Computed values

Al3O6V [R32], (0001) surface plane; r2SCAN+U; γ_surf: 1.66 J/m2
N48TaW30 [P-31m]; r²SCAN; net magnetic moment μ: 0.02 Bohr magnetons per atom
K3SbS3 [P213]; r2SCAN+rVV10; density: 2.70 g cm⁻³; decomposition energy (negative if stable): -108 meV/atom; cohesive energy E_c: 3.28 eV/atom
ordered In0.5GaAl0.5O3 [C2/c]; r2SCAN+rVV10; density: 5.73 g cm⁻³; decomposition energy (negative if stable): 43 meV/atom; cohesive energy E_c: 5.31 eV/atom
Na3(OH)Te [R3m], (11-20) surface; r2SCAN+rVV10; ionization potential (IP): 3.42 eV
Ac6O13Zn4 [Cm]; r2SCAN+U; computed E_g^dir: 1.50 eV
NbTe2 [R3m]; r2SCAN+D4 (remark: the magnetic order is undecided); maximum on-site magnetic moment: 0.63 Bohr magnetons; net magnetization: 0.12 T; magnitude of the spin polarization at the Fermi level: 44 %; E(lowest non-FM order) − E(FM): 1 meV per magnetic atom
ZrRh2SnSb2 [P-4m2], (001) surface; r²SCAN; r2SCAN molecular adsorption energy of H2: -0.30 eV
Cu15LiPbS32Sn8Zn7 [P1]; r2SCANh; decomposition energy (negative if stable): 24 meV/atom
Ba2PbTiO6 [Cm]; r²SCAN; V/N: 14.3 Å³ per atom
calcium orthostannate [Pbam]; DD-r2SCANH with spin-orbit coupling; computed bandgap: 5.74 eV; vs expt.: band gap = 5.05 eV
Ca8GaGe3 [Pm-3m]; GGA-PBEsol (remark: the magnetic order is undecided); net magnetic moment μ: 0.08 Bohr magnetons per atom
Pt2Rh [P-3m1], (01-11) surface plane; r2SCAN+rVV10; work function φ: 5.54 eV
NiPr4Sb4 [P-43m]; r²SCAN; shear modulus: 36 GPa; modulus of elasticity in tension: 91 GPa
N3NaZr2 [Immm]; r²SCAN; density: 5.57 g cm⁻³; decomposition energy (negative if stable): 32 meV/atom; cohesive energy E_c: 6.03 eV/atom
chalcopyrite As2BeSi, (110) surface plane; r2SCAN+rVV10; ionization potential (IP): 5.45 eV
HMoN3Si [R3m], (11-20) surface plane; r2SCAN+D4; ionization potential (IP): 4.70 eV
GaLiMgPt [P6_3mc], (0001) surface plane, slab: large; RPBE; RPBE ΔE_ads(*H): -0.21 eV; E_ads of CH3 (RPBE): 0.92 eV; ΔE_H* − ΔE_CH3* from RPBE: -1.13 eV
cesium magnesium phosphate [Pnma]; HSE06; computed E_g^dir: 6.18 eV; density: 3.42 g cm⁻³; decomposition energy (negative if stable): -58 meV/atom
indium oxyfluoride [Pmmn]; HSE06; computed bandgap: 3.01 eV
HfN2Zn [P6_3mc], He_i center; r²SCAN; interstitial helium binding energy: -1.48 eV; volume change on inserting one He atom: 3.0 Å^3; He-induced change in net cell magnetic moment (one atom added): 0.00 Bohr magnetons
AuMoN2 [P6_3/mmc], (10-12) surface plane; GGA-PBEsol; γ_surf: 1.95 J/m2
F2HfO11P2Ta2 [P2_1]; r2SCAN+rVV10; shear modulus: 52 GPa; modulus of elasticity in tension: 117 GPa
BeTiN2 [P3m1], (11-20) surface; r²SCAN; γ_surf: 1.87 J/m2